{"compound": "a-InGaZnO4 at a low density of 4.75 g/cm³", "system": "O atom (bonded to 2 In, 1 Ga and 1 Zn; 3.30 Å from the defect) at an O vacancy (charge +2; the missing O was bonded to 1 In and 2 Ga; nearest metals In at 2.0 Å, Ga at 2.7 Å, Ga at 3.0 Å, Ga at 3.2 Å and Ga at 3.7 Å)", "method": "LAK on r2SCAN geometries", "remark": "such values missed their lab check; a learned potential made the glass; includes a lasting rearrangement of the glass", "quadrupole coupling C_Q of ¹⁷O [MHz]": 2.47}